Computed values

zinc-blende beryllium telluride; PBEsol-1/2; PBEsol-1/2 lowest direct band gap minus fundamental band gap: 1.33 eV
TiV3 (Fm-3m, no. 225); r²SCAN, from the Fermi surface; ⟨ωp⟩: 4.69 eV
Sc2PbP (R-3m), (10-14) surface; r2SCAN; E_vac − EF: 3.7 eV
ordered Mg0.75Cd0.25O (Cmmm, no. 65); HSE06; calculated energy band gap: 4.0 eV
HoFeCo(100) surface (Imma, no. 74); r2SCAN; surface energy: 1.8 J m⁻²
Ba6O5 (C2/m, no. 12); r2SCAN; mean atomic volume: 24 Å³ per atom
Ni2PtSi4 (R-3m); r2SCAN; ΔEf: -0.5 eV atom⁻¹
PbHo5Te4 (I4/m, no. 87); r²SCAN+rVV10, harmonic; lowest r2SCAN phonon frequency at zone-boundary points q = G/2 (negative if imaginary): 30 cm⁻¹; ω_max(Γ) (r2SCAN, no LO-TO splitting): 151 cm⁻¹; lowest Γ-point optical phonon frequency (r2SCAN, negative if imaginary): 44 cm⁻¹; mode-averaged phonon frequency ω_avg from the r2SCAN meta-GGA: 99 cm⁻¹; ZPVE (r²SCAN): 18.5 meV/atom; ratio of upper to lower edge energy of the lowest-energy phonon gap with the r2SCAN meta-GGA (taken as 1 if gapless): 1